## Pd2AgZn5 [I4/mmm]
DFT (r2SCAN) results
real part of the dielectric function at 633 nm: -16
Im(ε) at 633 nm: 6.5

## ZrTaFe2 [P4/mmm]
DFT (r2SCAN) results
real part of the dielectric function at 633 nm: 3.8
Im(ε) at 633 nm: 27

## La2SnSb [Cmcm]
r²SCAN+rVV10 results
real part of the dielectric function at 633 nm: 7.2
Im(ε) at 633 nm: 14

## Zr3NiIr2GaAl2 [Amm2]
DFT (r2SCAN) results
real part of the dielectric function at 633 nm: 5.4
Im(ε) at 633 nm: 25

## HfPtGa [P-62m]
DFT (r2SCAN) results
real part of the dielectric function at 633 nm: 16
Im(ε) at 633 nm: 20

## CsC6 [P6_3/mmc]
DFT (r2SCAN) results
real part of the dielectric function at 633 nm: -2.5
Im(ε) at 633 nm: 0.56

## Mg2Pd5Au [I4/mmm]
DFT (r2SCAN) results
real part of the dielectric function at 633 nm: -4.8
Im(ε) at 633 nm: 18

## MgPtZn2 [I4/mmm]
DFT (r2SCAN) results
real part of the dielectric function at 633 nm: 3.6
Im(ε) at 633 nm: 22

## NiPd5 [P4/mmm]
DFT (r2SCAN) results
real part of the dielectric function at 633 nm: -17
Im(ε) at 633 nm: 19

## Sc3Pd2Ge4 [C2/m]
DFT (r2SCAN) results
real part of the dielectric function at 633 nm: 6.3
Im(ε) at 633 nm: 21

## Lu2Zn17 [R-3m]
DFT (r2SCAN) results
real part of the dielectric function at 633 nm: -2.0
Im(ε) at 633 nm: 29

## YPd5P2 [Immm]
DFT (r2SCAN) results
real part of the dielectric function at 633 nm: -3.1
Im(ε) at 633 nm: 14